Q: What does AM05 give for trigonal ordered W0.5Mo0.5N (P-3m1, #164)?
A: The density of states within about 0.2 eV of the Fermi level is 0.428 states/eV per atom and the mean Fermi velocity is 7.565 10⁵ m/s.

Task: estimate the PBE+U result for Gd2Co2Pb (P4/mbm).
Answer: lattice constant a 7.475 Å and lattice constant c 3.828 Å

Task: estimate the PBE result for scheelite strontium tungstate (I41/a, #88) (uniaxial strain ε = +3.6% along [001]).
Answer: hole mass (harmonic mean over directions) 2.493 m_e

Task: estimate the HSE06 result for trigonal As2BGa5N4 (P3m1, #156).
Answer: computed band gap 0.00 eV

Task: estimate the PBEsol result for cubic CaCoCr4O8 (F-43m, #216) (remark: not the ground state).
Answer: volume 10.9 Å³/atom

Task: estimate the PET-MAD-S 1.6 (machine-learned potential) result for trigonal AgCr2K3O8 (P-3m1, #164) (applied [0001]–[1-100] shear of +2.25%).
Answer: energy relative to the unstrained cell 0.302 meV/atom and shear stress 0.258 GPa

Q: What does LDA give for rhombohedral CdGeMgO6Sn (R3, #146) (uniaxial strain ε = +2% along [1-100])?
A: The hole mass (harmonic mean over directions) is 1.990 m_e.

Task: estimate the SevenNet-l3i5 (machine-learned potential) result for TaPbSe2 (P-6m2) (-1% uniaxial strain along [11-20]).
Answer: energy relative to the unstrained cell 0.635 meV/atom and uniaxial stress, positive in tension -0.827 GPa

Q: What does rigid-ion Morse (force field) give for rhombohedral MnO6Sn2Zn (R3, #146) (remark: without LO-TO splitting)?
A: The highest zone-center phonon frequency is 744 cm-1.

Q: What does PBE+D3(BJ) give for K2CaH2Cl2 (P4/mmm) (remark: without LO-TO splitting)?
A: The highest zone-center phonon frequency is 1208 cm-1.

Task: estimate the LDA result for orthorhombic ordered InTe0.5S0.5 (Fmmm, #69) (remark: doubtful: it includes the strain energy of another functional's geometry).
Answer: formation energy -0.36 eV/atom

Q: What does PBEsol give for Al4Sb3P (P-43m) (+3% uniaxial strain along [111]) (remark: without LO-TO splitting)?
A: The highest zone-center phonon frequency is 358 cm-1.